| formula | symmetry | system | theory | remark | charge-state transition level (0/+1) referenced to the VBM [eV] | charge-state transition level (0/+1) under the CBM [eV] |
|---|---|---|---|---|---|---|
| Zn₂SeS | No. 160 | Ce_Zn defect, at (0, 0, 0.49), Wyckoff 3a | r2SCAN with HSE06 band edges | further charges may be stable | 2.55 | 0.06 |